Calculated properties

When antipolar orthorhombic (Pbca) Hf0.5Zr0.5O2 with Si on 3.12% of the cation sites and Ce on 3.12% of the cation sites (stress-free, one quasi-random Hf15Zr15SiCeO64 cell) is calculated with r2SCAN+rVV10, the volume per cation site is 33.31 Å³.

When $\mathrm{As_{O}}$ in hexagonal germania is calculated with r2SCAN, the displacement of the As atom from the lattice site (charge +5) is 2.04 Å.